Simulation summary

Crystal, Space group, System, Functional, Remark, Result
CaCu3Si3GeO12, "R-3, rhombohedral", -, PBEsol, -, K0 250 GPa
CoPd3Ni4(100), "I4/mmm, tetragonal", 5.5 Å film, r2SCAN, -, density of states N(E) averaged over approximately EF ± 0.2 eV 1.049 states/eV per atom; spin polarisation of the electronic states near the Fermi level -74.40 %; largest on-site spin moment 2.191 Bohr magnetons
ordered LaTe0.75S0.25, "R-3m, rhombohedral", "neutral missing Te atom (site 2 of 2), 32-atom cell", r2SCAN, -, density of states N(E) averaged over approximately EF ± 0.4 eV 0.635 states/eV per atom
ordered ZnSe0.5Te0.5, "Cm, monoclinic", "substitutional Br on the Te site (site 2 of 3), 1 in 9", PET-OMAD-S (machine-learned potential), -, substitutional energy -0.08 eV
NaLaRuH6, "F-43m, cubic", -, r2SCAN, -, lattice constant a 7.292 Å
Ru2GaP, "P4/mmm, tetragonal", "neutral missing Ga atom, 32-atom cell, from the pure elements", PBEsol, -, formation energy E_f 1.58 eV
Sc8PdCu2, "C2/m, monoclinic", -, r2SCAN, -, lattice constant a 16.01 Å; lattice parameter b 4.736 Å; c lattice constant 6.320 Å; density ρ 4.355 g/cm³; mean nearest-neighbor separation 2.622 Å; conventional unit cell angle β 109.2 deg
RhPtAg, "P4/nmm, tetragonal", -, PBEsol, -, density of states N(E) averaged over approximately EF ± 0.4 eV 0.947 states/eV per atom
CuZnBi, Cmcm, "sheet, 1 layer", r2SCAN+D3(BJ), "doubtful: differences from other cells or methods may come from unequal k-meshes, smearings or other settings", lattice constant a 3.149 Å; lattice parameter b 3.898 Å
ordered Mg0.25Cd0.5Hg0.25Te, "P3m1, trigonal", "neutral missing Te atom (next to 1 Hg and 3 Mg), 32-atom cell", HSE06, -, calculated largest spacing between adjacent energy levels near the Fermi level 1.386 eV; calculated gap between the highest occupied and lowest unoccupied levels 1.386 eV
Na2CdBr4, Cmmm, -, PET-OMAD-S (machine-learned potential), -, G_Hill 7.82 GPa; modulus of elasticity (Hill average) 19.82 GPa; Hill-averaged Poisson ratio 0.267; polycrystalline P-wave velocity 2.516 km/s; polycrystalline transverse sound velocity 1.419 km/s; θD from elastic constants 152.7 K
ZrTa3C4, "I4/mmm, tetragonal", -, r2SCAN, -, density of states N(E) averaged over approximately EF ± 0.4 eV 0.287 states/eV per atom